A Ge-on-Al substitution (Ge_Al) in ordered In0.5Ga0.25Al0.25P (No. 156) (1 of 4 replaced) was studied in DFT (PBE), where its cell parameter a equals 4.063 Å, its length of lattice vector c equals 13.28 Å, its average bond length at the dopant site (4 nearest neighbors) equals 2.478 Å and its per-atom volume change ΔV/V_0 equals 0.583 %.